Computed values

- ordered Ba0.5Sr1.5Sn (space group Pmc21): r2SCAN rms displacement of Sn along the a axis at 298 K 0.118 Å, √⟨u_b²⟩ of Sn at 298 K 0.118 Å, root-mean-square displacement of tin along the c axis at 298 K 0.128 Å
- cesium iron sulfide (CsFeS2) (space group Immm): r2SCAN+rVV10 average on-site harmonic force constant for cesium 27 N/m, average on-site harmonic force constant for iron 206 N/m, average on-site harmonic force constant for sulfur 120 N/m
- Sc3Ir2PdSn3 intermetallic (space group P-62m): PBEsol + spin-orbit coupling unscreened plasma frequency 2.1 eV, Fermi-surface rms of the electron group velocity 0.41 ×10⁶ m/s, logarithmic moment ω_ln of the Eliashberg function 13 meV, ħω̄_2 18 meV, electron-phonon coupling constant λ times mean square phonon energy 55 meV², phonon energy at which the cumulative electron-phonon coupling λ(ω) reaches half its total 14 meV
- calcium vanadium oxide (CaV4O6) (space group P21/m): r2SCAN+U nearest-neighbour V–O distance 1.92 Å, nearest-neighbour Ca–O distance 2.30 Å
- MgTaRuRh intermetallic (space group F-43m): r2SCAN electron–phonon mass-enhancement parameter λ 0.04, share of the total EPC constant due to the three lowest-frequency phonon branches 28 %, T_c 0.00 K, anisotropic T_c 0.00 K, Sommerfeld constant γ including the electron-phonon factor (1 + λ) 0.75 mJ/(K² mol of formula units), total DOS at the Fermi level (both spins) 0.08 per eV per atom
- Lu2Mn2O7 (space group Fd-3m), at 600 K: r2SCAN+U median mean free path of heat carriers 17 nm, median group velocity v_g of the heat carriers 3.4 km/s, median heat-carrier lifetime 4.9 ps
- strontium manganese titanium oxide (Sr4MnTiO8) (space group Cmmm), at a temperature of 300 K: r2SCAN+U phonon frequency below which 50% of the heat is carried 74 cm^-1, phonon frequency below which 90% of the heat is carried 293 cm^-1
- Sr5As2OSe (space group Cmc21): r2SCAN+rVV10 spontaneous polarization 15.0 μC/cm2, upper limit of the energy barrier to polarisation reversal 29.9 meV per atom, polar well depth ΔE per atom (upper bound) 29.9 meV per atom, upper bound on the theoretical polarization switching field 31.6 MV/cm, energy of the nonpolar reference structure relative to the polar phase 29.9 meV per atom